Simulation summary

DFT (PBE) predicts that LaAu3SiAl in P2/m (at the lattice parameters of LaAu3GaAl) has a density of states within about 0.2 eV of the Fermi level of 0.386 states/eV per atom.
WC predicts that Ni2Co2GeSi3 in Pm ((001) in-plane biaxial strain of +2.4%) has a density of states within about 0.2 eV of the Fermi level of 0.390 states/eV per atom, an energy relative to the unstrained cell of 12.76 meV/atom and a mean in-plane stress, positive in tension of 6.839 GPa.
DFT (PBEsol) predicts that Hg3Sb2P4 in P-43m (remark: doubtful) has a density of states within about 0.2 eV of the Fermi level of 0.163 states/eV per atom.
DFT (PBEsol) gives Nb2N in P-3m1 a density of states within about 0.2 eV of the Fermi level of 0.372 states/eV per atom and a mean Fermi velocity of 6.289 10⁵ m/s.
WC predicts that Pt3Hg in Pm-3m has a density of states within about 0.2 eV of the Fermi level of 1.017 states/eV per atom and a mean Fermi velocity of 3.784 10⁵ m/s.
DFT (PBE) gives Ti2P4Te in P-6m2 (on the lattice of Ti2P4Se) a density of states within about 0.2 eV of the Fermi level of 0.489 states/eV per atom.
r2SCAN meta-GGA predicts that CoAuSn8 in C222 (-3% uniaxial strain along [100]) has a density of states within about 0.2 eV of the Fermi level of 0.372 states/eV per atom.
SCAN predicts that Nb2Mo2CO3 in P3m1 has a density of states within about 0.2 eV of the Fermi level of 0.493 states/eV per atom.
DFT (PBE) gives VMoC2 in Pmma ((010) in-plane biaxial strain of +1%) a density of states within about 0.2 eV of the Fermi level of 0.625 states/eV per atom, an energy relative to the unstrained cell of 4.209 meV/atom and a mean in-plane stress, positive in tension of 6.756 GPa.
r2SCAN meta-GGA predicts that Ti3VSi4 in Pmmm has a density of states within about 0.2 eV of the Fermi level of 0.583 states/eV per atom.
DFT-LDA gives L12 FeNi3 (+1% strain along the [001] axis, no transverse cell relaxation) (remark: doubtful) a density of states within about 0.2 eV of the Fermi level of 0.829 states/eV per atom.
DFT (PBE) predicts that Sn3Ge5 in Cm (applied [010]–[100] shear of +6.75%) has a density of states within about 0.2 eV of the Fermi level of 0.184 states/eV per atom, an energy relative to the unstrained cell of 8.954 meV/atom and a shear stress of 1.505 GPa.
r2SCAN meta-GGA predicts that NbTiSr2O6 in P4/mmm ((001) in-plane biaxial strain of +3%) has a density of states within about 0.2 eV of the Fermi level of 0.236 states/eV per atom, an energy relative to the unstrained cell of 26.01 meV/atom and a mean in-plane stress, positive in tension of 10.27 GPa.
DFT (PBE) gives Ni4GeSi3 in Pm ((001) in-plane biaxial strain of -1.6%) a density of states within about 0.2 eV of the Fermi level of 0.316 states/eV per atom, an energy relative to the unstrained cell of 5.436 meV/atom and a mean in-plane stress, positive in tension of -4.343 GPa.
PW91 gives α-Sn in Fd-3m a density of states within about 0.2 eV of the Fermi level of 0.064 states/eV per atom.
DFT (PBEsol) gives GdCo5 in P6/mmm (remark: not the ground state) a density of states within about 0.2 eV of the Fermi level of 1.630 states/eV per atom and a spin polarisation near the Fermi level of -74.99 %.
DFT (PBEsol) predicts that Mg4In2SbAs in P4/mmm (on the lattice of Li4In2SbAs) (remark: doubtful) has a density of states within about 0.2 eV of the Fermi level of 0.431 states/eV per atom.
r2SCAN meta-GGA predicts that RuNi in P-3m1 has a density of states within about 0.2 eV of the Fermi level of 1.306 states/eV per atom and a mean Fermi velocity of 2.969 10⁵ m/s.
DFT (PBEsol) gives PbGe9 in Imm2 (-1.5% uniaxial strain along [100]) a density of states within about 0.2 eV of the Fermi level of 0.083 states/eV per atom, an energy relative to the unstrained cell of 1.522 meV/atom and a uniaxial stress, positive in tension of -1.298 GPa.
DFT (PBEsol) predicts that a 2D sheet of SnNbSe2Te2 has a density of states within about 0.2 eV of the Fermi level of 0.449 states/eV per atom.
PBE+SOC predicts that ZrTaSi2 in R-3m has a density of states within about 0.2 eV of the Fermi level of 0.595 states/eV per atom and a mean Fermi velocity of 4.134 10⁵ m/s.
PBE+D3(BJ) predicts that WPtS2Se2 in P-3m1 (remark: doubtful) has a density of states within about 0.2 eV of the Fermi level of 0.200 states/eV per atom.
DFT (PBEsol) gives LiLaVAs2 in Pmmm (+1.2% biaxial strain in the (100) plane) a density of states within about 0.2 eV of the Fermi level of 0.641 states/eV per atom, a spin polarisation near the Fermi level of 24.46 %, a largest spin moment on one atom of 1.785 μB and a mean in-plane stress, positive in tension of 1.355 GPa.
DFT (PBEsol) predicts that Rh3Ru7 in P-6m2 (applied [1-100]–[0001] shear of +4.5%) has a density of states within about 0.2 eV of the Fermi level of 0.973 states/eV per atom, an energy relative to the unstrained cell of 11.75 meV/atom and a shear stress of 6.042 GPa.
PBE+D3 gives InSr3 in Fm-3m a density of states within about 0.2 eV of the Fermi level of 0.777 states/eV per atom and a mean Fermi velocity of 3.589 10⁵ m/s.
DFT (PBEsol) predicts that a 2D sheet of WS2 (+6% uniaxial strain along the shortest lattice vector, other dimensions fixed) has a density of states within about 0.2 eV of the Fermi level of 0.357 states/eV per atom, an energy relative to the unstrained cell of 32.67 meV/atom and a uniaxial stress, positive in tension of 5.215 N/m.
LDA+SOC gives Cu2La in P6/mmm (at 6 GPa) a density of states within about 0.2 eV of the Fermi level of 0.605 states/eV per atom and a mean Fermi velocity of 5.271 10⁵ m/s.
r2SCAN meta-GGA predicts that Nb2Ru3N5 in R-3m (at the lattice parameters of Ti3Nb2N5) has a density of states within about 0.2 eV of the Fermi level of 0.401 states/eV per atom, a spin polarisation near the Fermi level of -24.43 % and a largest spin moment on one atom of 1.349 μB.
SCAN gives NiAs-type PtSn in P63/mmc a density of states within about 0.2 eV of the Fermi level of 0.334 states/eV per atom and a mean Fermi velocity of 10.52 10⁵ m/s.
LAK gives Sn4Au2NiCo in P2/m ((100) in-plane biaxial strain of +1%) a density of states within about 0.2 eV of the Fermi level of 0.438 states/eV per atom.
DFT (PBE) gives Pt2Si in I4/mmm (at 2.5 GPa) a density of states within about 0.2 eV of the Fermi level of 0.252 states/eV per atom, a mean Fermi velocity of 10.41 10⁵ m/s, a Drude plasma energy (mean over directions) of 7.150 eV, a Drude plasma energy (in the basal plane) of 5.978 eV, a Drude plasma energy (along c) of 9.050 eV and a resistivity times mean free path, ρλ (mean over directions) of 11.01 10⁻¹⁶ Ω m².
DFT (PBE) predicts that SrRuO3 in I4/mcm (-0.8% biaxial strain in the (100) plane) has a density of states within about 0.2 eV of the Fermi level of 0.458 states/eV per atom, a spin polarisation near the Fermi level of -31.11 %, a largest spin moment on one atom of 0.979 μB, an energy relative to the unstrained cell of 1.465 meV/atom and a mean in-plane stress, positive in tension of -2.294 GPa. Measurements on unstrained SrRuO3 (perovskite, Pnma) find an ordered moment of 1.4 μB (for Ru, neutron diffraction).